C2H5 adsorbed on the Ir(111) surface precovered with 7.8 × 10^14 Cl atoms/cm², slab cell with a surface area of 1.03 nm² by r2SCAN+rVV10//rev-vdW-DF2 (remark: the same calculation in rev-vdW-DF2 missed its lab check on clean surfaces; the layer rearranges into a higher form than its reference, and a lower one may exist; the search may have missed a lower arrangement of the layer) → formation energy (reference species: CH4(g), H2(g)) 1.65 eV, coverage-induced change in adsorption energy from the clean surface (positive if weaker) 0.87 eV
Ga-on-As substitution close to the HfO2/GaAs(110) heterointerface, 3.1 Å into the GaAs from interface 1, the upper (110) face of GaAs against HfO2, at a site bonded to 4 Ga, Fermi level at the VBM of GaAs, against α-Ga and grey As by DFT-HSE06 (remark: one site in one model; a hybrid's energy for a metal is a doubtful reference; not checked against measurements) → E_f (q = +1) 1.99 eV, E_f (q = 0) 2.12 eV, E_f (q = -1) 2.97 eV, E_f (q = -2) 3.56 eV
one rhodium atom adsorbed on the (111) surface of rhodium already carrying 6.0 phosphorus atoms per square nanometer, slab cell with a surface area of 1.01 nm² by r2SCAN+rVV10//rev-vdW-DF2 (remark: the same calculation in rev-vdW-DF2 missed its lab check on clean surfaces; the surface itself rearranges; the slab's lower magnetic state isn't used) → formation energy relative to the Rh bulk phase 0.16 eV, coverage-induced change in adsorption energy from the clean surface (positive if weaker) -1.46 eV
V_Si near the interface of SiO2 on the 4H polytype of SiC, (1-100) face, 1.9 Å into the 4H-SiC from interface 1, at a site bonded to 4 C, Fermi level at the VBM of 4H-SiC, against Si by DFT-HSE06 (remark: one site in one model; not checked against measurements) → E_f (q = -1) 9.33 eV, E_f (q = -2) 11.77 eV, E_f (q = -3) 14.80 eV, E_f (q = -4) 18.47 eV
H interstitial near the amorphous HfO2/monolayer WS2 interface, 0.4 Å into the monolayer WS2 from interface 1, bonded to 1 O at charge +1, bonded to 1 Hf at charge -1, Fermi level at the VBM of monolayer WS2, against H2 molecules by HSE06+D3(BJ) (remark: one site in one model; not checked against measurements) → E_f (q = +1) -2.14 eV, E_f (q = 0) 1.84 eV
hydrogen adatom on Si-terminated Mo3Si(110) bearing 14.8 preadsorbed Si atoms per square nanometre, slab cell with a surface area of 1.35 nm² by optB88-vdW//rev-vdW-DF2 (remark: the same calculation in rev-vdW-DF2 missed its lab check on clean surfaces; the surface itself rearranges; the layer has a lower arrangement that the search missed) → formation energy w.r.t. H2 gas -0.57 eV, coverage-induced change in adsorption energy from the clean surface (positive if weaker) -0.55 eV
interstitial oxygen near the SiO2-on-Si0.5Ge0.5(001) interface, Si0.5Ge0.5 strained to Si, 0.3 Å into the amorphous SiO2 from interface 1, bonded to 2 Si at charge 0, bonded to 2 Si at charge -2, Fermi level at the VBM of Si0.5Ge0.5, against O2 molecules by HISS (remark: one site in one model; not checked against measurements) → E_f (q = 0) -4.04 eV
HfCp2N adsorbed on Hf/N-terminated HfN(100) by optB88-vdW//rev-vdW-DF2 (remark: the same calculation in rev-vdW-DF2 missed its lab check; an adsorbate's ring lies on the surface, and has nearly left its metal) → E_form using solid Hf and CH4, NH3 and H2 gases as references 7.42 eV
CH2CCHC(CH2)O adsorbed on the Al/Ru-terminated RuAl(110) surface by r2SCAN+rVV10//rev-vdW-DF2 (remark: the same calculation in rev-vdW-DF2 missed its lab check; the slab's lower magnetic state isn't used) → ΔE_form with CH4, H2O and H2 gases as the energy reference 4.97 eV
SiH3SiH2 adsorbate on RuSi(110) in the CsCl structure, terminated by both Ru and Si, carrying 8.2 preadsorbed Si per nm², slab cell with a surface area of 0.97 nm² by optB88-vdW//rev-vdW-DF2 (remark: the same calculation in rev-vdW-DF2 missed its lab check on clean surfaces; the surface itself rearranges; an adsorbed state may be short-lived) → formation energy (reference species: SiH4(g), H2(g)) -0.83 eV
Al vacancy near the Si3N4/polar-Al0.25Ga0.75N interfaces, 3.9 Å into the Al0.25Ga0.75N from interface 2, the N face, (000-1), of Al0.25Ga0.75N against Si3N4, at a site bonded to 4 N, Fermi level at the VBM of Al0.25Ga0.75N, against fcc Al by DFT-r2SCAN (remark: one site in one model; the defect moves or rebonds away from this site; not checked against measurements) → E_f (q = +3) 8.17 eV, E_f (q = +2) 8.68 eV
Zr(cyclo[CCHCHCHCH])CpCl2 adsorbed on Al-terminated D023-ZrAl3(110) by rev-vdW-DF2 (remark: this method missed its lab check) → E_form using solid Zr and CH4, HCl and H2 gases as references 5.54 eV
interstitial H near the interface of SiO2 on Si(110), 3.0 Å into the amorphous SiO2 from interface 2, bonded to 1 O at charge +1, bonded to 1 Si at charge -1, Fermi level at the VBM of Si, against H2 molecules by DFT-r2SCAN (remark: one site in one model; its rebonding leaves an atom further out short of a bond; the H stays a proton, with its electrons on the stack's own atoms; not checked against measurements) → E_f (q = 0) 1.81 eV
interstitial O in amorphous In-Ga-Zn oxide (In:Ga:Zn = 3:1:2), at a site where it rests at charge 0 as a peroxide ion, with O bonded to Ga at 1.86 Å, In at 2.27 Å, and O bonded to Zn at 2.02 Å, In at 2.32 Å, Fermi level at the conduction band minimum, against ½O2 by DD-PBE0 (remark: a learned potential made the glass; not checked against measurements, and a related check on crystals missed; a single hole may be bound too weakly; one site in one model) → E_f (q = -1) 0.31 eV
interstitial O near the interfaces of Hf0.5Zr0.5O2 on an interfacial SiO2 layer on Si(001), 1.9 Å into the amorphous Hf0.5Zr0.5O2 from interface 3, the second interface of SiO2 with Hf0.5Zr0.5O2, bonded to 1 Hf + 1 O + 1 Zr at charge 0, bonded to 1 Hf + 1 Zr at charge -2, Fermi level at the VBM of Si, against O2 molecules by DFT-r2SCAN (remark: one site in one model; not converged with the cell's size; not checked against measurements) → E_f (q = 0) 0.61 eV
CH3CH(CH3)NC(CH2)NC(CH3)CH3 adsorbed on Al/Cu-terminated η2-CuAl(001) (axes b < c < a) by optB88-vdW//rev-vdW-DF2 (remark: the same calculation in rev-vdW-DF2 missed its lab check) → ΔE_form with CH4, NH3 and H2 gases as the energy reference 5.57 eV